compound  symmetry  measured  method  remark  formation energy [eV per atom]
Co2NbSi2  I4/mmm  -  DFT-HSE06  -  -0.41
In2SnSTe2  P3m1  -  optB88-vdW  -  -0.37
orthorhombic Fe$_2$MnMo$_3$W$_3$Nb$_3$  Imm2, no. 44  -  DFT-PBEsol  -  0.01
trigonal Sn$_3$S$_2$Se$_2$Te$_2$  P3m1, no. 156  -  PET-OMAD-S (machine-learned potential)  doubtful: it includes the strain energy of another functional's geometry  -0.25
AlGeS  R-3m  -  rev-vdW-DF2  -  -0.65
GaAlS2Se  Cm  -  DFT (LDA)  -  -0.90
orthorhombic Bi$_2$In$_2$NiAg  F222, no. 22  -  DFT-r2SCAN  -  0.12
CaMg2S3  P-3m1  -  optB88-vdW  -  -2.06
trigonal Ge$_3$P$_4$  P31c, no. 159  -  rev-vdW-DF2  doubtful: it includes the strain energy of another functional's geometry  0.17
rhombohedral Ge$_2$SiN$_4$  R3m, no. 160  -  PET-MAD-S 1.6 (machine-learned potential)  -  -0.39
trigonal In$_2$Au$_2$MgSr  P$\bar{3}$m1, no. 164  -  DFT-r2SCAN  -  -0.59
tetragonal HfRb$_2$Cl$_4$Br$_2$  I4/m, no. 87  -  DFT-HSE06  -  -2.05
Al4PSb3  P-4m2  -  DFT-PBEsol  -  -0.19
monoclinic InBaGe  C2/m, no. 12  -  mBEEF  doubtful: it includes the strain energy of another functional's geometry  -0.56
tetragonal NiK$_2$Br$_5$  I4mm, no. 107  -  SevenNet-l3i5 (machine-learned potential)  -  -1.07
orthorhombic Cu$_2$CdBaO$_4$  Cmmm, no. 65  -  DFT (LDA)  doubtful: it includes the strain energy of another functional's geometry  -1.35
cubic Ni$_4$LuY$_3$Sb$_4$  P$\bar{4}$3m, no. 215  -  DFT-r2SCAN  -  -0.99
Bi2O2ClI  P4mm  -  DFT-r2SCAN  -  -1.27
Ag2TeF6  R-3  -  HSE06+D3(BJ)  -  -1.52
tetragonal ZnAgCuSiSe$_4$  I$\bar{4}$, no. 82  -  DFT-HSE06  -  -0.50
BeZnS2  Pmc21  -  DFT (LDA)  doubtful: it includes the strain energy of another functional's geometry  -1.02
tetragonal Au$_3$HgY$_2$Mg$_2$  I4mm, no. 107  -  DFT-r2SCAN  -  -0.68
orthorhombic Ba$_3$SiO  Imma, no. 74  -  DFT-PBEsol  -  -1.29
ScLaInSn  F-43m  -  PET-OMat-S (machine-learned potential)  -  -0.50
ZrVMo  Imma  -  PET-OMat-S (machine-learned potential)  -  -0.12
monoclinic PtBr$_2$ClI  C2/m, no. 12  -  rVV10  -  -0.58
cubic Al$_2$Co  Fm$\bar{3}$m, no. 225  -  vdW-DF-C09  -  -0.27
monoclinic silver diphosphide (AgP$_2$)  P2$_1$/c, no. 14  formation enthalpy -11 kcal/mol (298 K)  AM05  doubtful: it includes the strain energy of another functional's geometry  -0.04
tetragonal Pb$_4$YSr  I$\bar{4}$m2, no. 119  -  DFT-HSE06  -  -0.26
trigonal NbTaCSe$_2$  P3m1, no. 156  -  rVV10  -  -0.76
orthorhombic magnesium sesquicarbide (Mg$_2$C$_3$)  Pnnm, no. 58  formation enthalpy 79.5 kJ/mol, or 0.165 eV/atom (298 K)  PET-OMat-S (machine-learned potential)  -  0.10
monoclinic ordered AlP$_{0.4}$Sb$_{0.2}$As$_{0.4}$  C2, no. 5  -  PET-MAD-S 1.6 (machine-learned potential)  -  -0.56